Calculated properties

Task: estimate the transition-state theory on optB88-vdW//r²SCAN+rVV10 result for isopropoxodimethylaluminium adsorbed on a full inhibitor layer of acetic acid (bound by AcOH + OH* → C2H3O2* + H2O; 5.4 per nm²) on amorphous Al$_2$O$_3$ film surface with an areal OH density of 7.2/nm² (supercell area of 1.11 nm²) (remark: not checked against measurements; one patch of a glass that a learned potential made; the reference layer relaxed to a lower form; the slab has a lower form; with estimated vibrations).
Answer: Arrhenius E$_{des}$ for intact molecular desorption at 250 °C 1.44 eV, log10[k$_{des}$,mol (s⁻¹)] at 150 °C 5.6, log10[k$_{des}$,mol (s⁻¹)] at 250 °C 8.9 and log10[k$_{des}$,mol (s⁻¹)] at 350 °C 11.1

Q: What does transition-state theory on optB88-vdW//r²SCAN+rVV10 give for tetrakis(tert-butoxo)hafnium adsorbed on a full inhibitor layer of bis(dimethylamino)dimethylsilane (bound by SiMe2(NMe2)2 → SiC6H17N2* + ½ H2; 1.9 per nm²) on Ru (0001), bare (supercell area of 1.57 nm²) (remark: not checked against measurements; with estimated vibrations)?
A: The Arrhenius E$_{des}$ for intact molecular desorption at 250 °C is 1.09 eV, the log10[k$_{des}$,mol (s⁻¹)] at 150 °C is 7.9, the log10[k$_{des}$,mol (s⁻¹)] at 250 °C is 10.4 and the log10[k$_{des}$,mol (s⁻¹)] at 350 °C is 12.0.

Q: What does transition-state theory on rev-vdW-DF2//r²SCAN+rVV10 give for tricarbonyl(trimethylenemethane)ruthenium adsorbed on a full inhibitor layer of butanethiol (bound by BuSH → C4H9* + S* + ½ H2; 2.7 per nm²), less one molecule per cell, on W (110), bare (supercell area of 1.48 nm²) (remark: not checked against measurements; the inhibitors move aside, over an unknown barrier; with estimated vibrations)?
A: The Arrhenius E$_{des}$ for intact molecular desorption at 250 °C is 3.70 eV, the log10[k$_{des}$,mol (s⁻¹)] at 150 °C is -23.9, the log10[k$_{des}$,mol (s⁻¹)] at 250 °C is -15.4 and the log10[k$_{des}$,mol (s⁻¹)] at 350 °C is -9.7.

Task: estimate the transition-state theory on optB88-vdW//r²SCAN+rVV10 result for bis(ethylbenzene)molybdenum adsorbed on a full inhibitor layer of acetic acid (bound by AcOH + OH* → C2H3O2* + H2O; 3.4 per nm²) on amorphous SiO$_2$ film surface with an areal OH density of 4.1/nm² (supercell area of 1.45 nm²) (remark: not checked against measurements; one patch of a glass that a learned potential made; the slab has a lower form; with estimated vibrations).
Answer: Arrhenius E$_{des}$ for intact molecular desorption at 250 °C 0.86 eV, log10[k$_{des}$,mol (s⁻¹)] at 150 °C 8.1, log10[k$_{des}$,mol (s⁻¹)] at 250 °C 10.1 and log10[k$_{des}$,mol (s⁻¹)] at 350 °C 11.4

Task: estimate the transition-state theory on HSE06-D3(BJ)//r²SCAN+rVV10 result for hexamethyldisilazane adsorbed on a-Si$_3$N$_4$ with 4.3 NH$_2$/nm² and 4.3 NH/nm² (supercell area of 1.16 nm²) (remark: not checked against measurements; one patch of a glass that a learned potential made; the slab has a lower form).
Answer: Arrhenius E$_{des}$ for intact molecular desorption at 250 °C 0.86 eV, log10[k$_{des}$,mol (s⁻¹)] at 150 °C 7.9, log10[k$_{des}$,mol (s⁻¹)] at 250 °C 9.9, log10[k$_{des}$,mol (s⁻¹)] at 350 °C 11.2 and log10[k$_{des}$,mol (s⁻¹)] at 450 °C 12.2

Q: What does transition-state theory on HSE06-D3(BJ)//r²SCAN+rVV10 give for HfCl4 adsorbed on a full inhibitor layer of trimethoxy(phenyl)silane (bound by SiPh(OMe)3 + H* → SiC8H11O2* + CH4O; 2.5 per nm²), less one molecule per cell, on amorphous HfO$_2$ film surface with an areal OH density of 6.7/nm² (supercell area of 1.19 nm²) (remark: not checked against measurements; one patch of a glass that a learned potential made; the reference layer relaxed to a lower form; with estimated vibrations)?
A: The Arrhenius E$_{des}$ for intact molecular desorption at 250 °C is 2.62 eV, the log10[k$_{des}$,mol (s⁻¹)] at 150 °C is -12.9, the log10[k$_{des}$,mol (s⁻¹)] at 250 °C is -7.0 and the log10[k$_{des}$,mol (s⁻¹)] at 350 °C is -2.9.

Task: estimate the transition-state theory on optB88-vdW//r²SCAN+rVV10 result for MoOCl4 adsorbed on a full inhibitor layer of aniline (bound by aniline → C6H6N* + ½ H2; 2.6 per nm²), less one molecule per cell, on Mo (110), bare (supercell area of 1.54 nm²) (remark: not checked against measurements; with estimated vibrations).
Answer: Arrhenius E$_{des}$ for intact molecular desorption at 400 °C 5.43 eV, log10[k$_{des}$,mol (s⁻¹)] at 250 °C -34.8, log10[k$_{des}$,mol (s⁻¹)] at 400 °C -23.1 and log10[k$_{des}$,mol (s⁻¹)] at 550 °C -15.7

Task: estimate the transition-state theory on r²SCAN+rVV10 result for tetrakis(dimethylamido)hafnium adsorbed on a full inhibitor layer of 3-hexyne (bound by hexyne → C6H9* + ½ H2; 3.4 per nm²) on bare Co(0001) (1.47 nm² cell) (remark: not checked against measurements; with estimated vibrations).
Answer: Arrhenius E$_{des}$ for intact molecular desorption at 250 °C 0.64 eV, log10 of the frequency factor for molecular desorption in s⁻¹ at 250 °C 19.1, log10[k$_{des}$,mol (s⁻¹)] at 150 °C 11.4 and log10[k$_{des}$,mol (s⁻¹)] at 250 °C 12.9

Task: estimate the transition-state theory on rev-vdW-DF2//r²SCAN+rVV10 result for RuO4 adsorbed on a full inhibitor layer of aniline (bound by aniline → C6H6N* + ½ H2; 5.4 per nm²) on Cu (111), bare (supercell area of 1.48 nm²) (remark: not checked against measurements; with estimated vibrations).
Answer: Arrhenius E$_{des}$ for intact molecular desorption at 250 °C 0.43 eV, log10[k$_{des}$,mol (s⁻¹)] at 150 °C 10.2, log10[k$_{des}$,mol (s⁻¹)] at 250 °C 11.2 and log10[k$_{des}$,mol (s⁻¹)] at 350 °C 11.9

Task: estimate the transition-state theory on r²SCAN+rVV10 result for MoCl5 adsorbed on a full inhibitor layer of butylphosphonic acid (bound by BuPO3H2 + OH* → PC4H10O3* + H2O; 3.4 per nm²), less one molecule per cell, on amorphous TiO2 with 4.1 OH per nm² (1.46 nm² cell) (remark: not checked against measurements; one patch of a glass that a learned potential made; the reference layer relaxed to a lower form; with estimated vibrations).
Answer: Arrhenius E$_{des}$ for intact molecular desorption at 400 °C 1.13 eV, log10 of the frequency factor for molecular desorption in s⁻¹ at 400 °C 18.6, log10[k$_{des}$,mol (s⁻¹)] at 250 °C 7.7, log10[k$_{des}$,mol (s⁻¹)] at 400 °C 10.1 and log10[k$_{des}$,mol (s⁻¹)] at 550 °C 11.6

Q: What does transition-state theory on r²SCAN+rVV10 give for bis(ethylcyclopentadienyl)ruthenium adsorbed on a full inhibitor layer of dichlorodimethylsilane (bound by SiMe2Cl2 → SiC2H6Cl* + Cl*; 1.7 per nm²), less one molecule per cell, on bare TiN(100) (1.78 nm² cell) (remark: not checked against measurements; with estimated vibrations)?
A: The Arrhenius E$_{des}$ for intact molecular desorption at 250 °C is 1.28 eV, the log10 of the frequency factor for molecular desorption in s⁻¹ at 250 °C is 18.2, the log10[k$_{des}$,mol (s⁻¹)] at 150 °C is 2.9, the log10[k$_{des}$,mol (s⁻¹)] at 250 °C is 5.9 and the log10[k$_{des}$,mol (s⁻¹)] at 350 °C is 7.8.

Task: estimate the transition-state theory on r²SCAN+rVV10 result for tetrakis(dimethylamido)molybdenum adsorbed on hydroxylated m-ZrO$_2$($\bar{1}$11) surface (4.5 bridging OH/nm²) (supercell area of 1.33 nm²) (remark: not checked against measurements; includes a rearrangement of the surface).
Answer: Arrhenius E$_{des}$ for intact molecular desorption at 250 °C 1.61 eV, log10 of the frequency factor for molecular desorption in s⁻¹ at 250 °C 22.5, log10[k$_{des}$,mol (s⁻¹)] at 150 °C 3.2, log10[k$_{des}$,mol (s⁻¹)] at 250 °C 6.9, log10[k$_{des}$,mol (s⁻¹)] at 350 °C 9.4 and log10[k$_{des}$,mol (s⁻¹)] at 450 °C 11.2